First-principles data

VNiRh6 (I4/mmm) | DFT-r2SCAN | number of electrons in occupied 3d states per V atom 3.8 | occupied V 3d band centre relative to EF -2.58 eV | number of electrons in occupied 3d states per Ni atom 8.7 | occupied Ni 3d band centre relative to EF -2.13 eV | number of electrons in occupied 4d states per Rh atom 8.2 | occupied Rh 4d band centre relative to EF -3.13 eV
V2MoTe6 (C2/m) | r2SCAN+rVV10 | number of electrons in occupied 5p states per Te atom 4.2 | occupied Te 5p band centre relative to EF -3.06 eV
CaGe2NiRh (I-4m2) | DFT-r2SCAN | number of electrons in occupied 4p states per Ge atom 3.2 | occupied Ge 4p band centre relative to EF -3.56 eV
Y3AuO (Cmcm) | DFT-r2SCAN | number of electrons in occupied 4d states per Y atom 2.0 | occupied Y 4d band centre relative to EF -1.99 eV | number of electrons in occupied 5d states per Au atom 9.5 | occupied Au 5d band centre relative to EF -5.08 eV | number of electrons in occupied 2p states per O atom 4.9 | occupied O 2p band centre relative to EF -5.61 eV
Cr3GaPd12 (P4/mmm) | DFT-r2SCAN | number of electrons in occupied 4p states per Ga atom 2.0 | occupied Ga 4p band centre relative to EF -3.96 eV
GeCl2·2H2O (P2_1/c) | r2SCAN+rVV10 | number of electrons in occupied 1s states per H atom 0.4 | VBM-referenced center of mass of the occupied H 1s partial DOS -7.79 eV | number of electrons in occupied 3p states per Cl atom 5.4 | VBM-referenced center of mass of the occupied Cl 3p partial DOS -1.81 eV
CrNiPtV (Pmmm) | DFT-r2SCAN | number of electrons in occupied 5d states per Pt atom 8.9 | occupied Pt 5d band centre relative to EF -4.30 eV
Ba8In2Sr (Imm2) | DFT-r2SCAN | number of electrons in occupied 5p states per Ba atom 6.0 | occupied Ba 5p band centre relative to EF -14.56 eV | number of electrons in occupied 5s states per In atom 1.7 | occupied In 5s band centre relative to EF -4.82 eV | number of electrons in occupied 5p states per In atom 3.4 | occupied In 5p band centre relative to EF -0.75 eV
Ca5GaZn2 (I4/mcm) | DFT-r2SCAN | number of electrons in occupied 3d states per Zn atom 10 | occupied Zn 3d band centre relative to EF -7.34 eV | number of electrons in occupied 4s states per Ga atom 1.7 | occupied Ga 4s band centre relative to EF -5.66 eV | number of electrons in occupied 4p states per Ga atom 3.8 | occupied Ga 4p band centre relative to EF -1.04 eV
CuSrTe3Y (P2_1/m) | r2SCAN+rVV10 | number of electrons in occupied 4d states per Y atom 1.9 | number of electrons in occupied 3d states per Cu atom 9.9 | VBM-referenced center of mass of the occupied Cu 3d partial DOS -2.24 eV | number of electrons in occupied 5s states per Te atom 1.8 | VBM-referenced center of mass of the occupied Te 5s partial DOS -11.17 eV | number of electrons in occupied 5p states per Te atom 4.9
BiCs3Se6Tm2 (C2/m) | r2SCAN+rVV10 | number of electrons in occupied 4p states per Se atom 4.9 | VBM-referenced center of mass of the occupied Se 4p partial DOS -1.50 eV
Ni9Sn2V (P4/mmm) | DFT-r2SCAN | number of electrons in occupied 5p states per Sn atom 3.0 | occupied Sn 5p band centre relative to EF -4.81 eV
Li2Ni3O8Te (C2/m) | r2SCAN+U | number of electrons in occupied 2p states per O atom 5.1 | VBM-referenced center of mass of the occupied O 2p partial DOS -3.63 eV
K2O8Ru3 (C2/m) | DFT-r2SCAN | number of electrons in occupied 3p states per K atom 6.0 | VBM-referenced center of mass of the occupied K 3p partial DOS -12.68 eV | number of electrons in occupied 4d states per Ru atom 5.7 | VBM-referenced center of mass of the occupied Ru 4d partial DOS -4.15 eV | number of electrons in occupied 2p states per O atom 4.8 | VBM-referenced center of mass of the occupied O 2p partial DOS -4.00 eV
C10H10N4O (P-1) | r2SCAN+rVV10 | number of electrons in occupied 2p states per C atom 2.8 | VBM-referenced center of mass of the occupied C 2p partial DOS -4.89 eV | number of electrons in occupied 1s states per H atom 0.6 | VBM-referenced center of mass of the occupied H 1s partial DOS -5.42 eV | number of electrons in occupied 2p states per O atom 5.1 | VBM-referenced center of mass of the occupied O 2p partial DOS -3.02 eV
BaGa2MgPt2 (P-3m1) | DFT-r2SCAN | number of electrons in occupied 4p states per Ga atom 2.5 | occupied Ga 4p band centre relative to EF -3.11 eV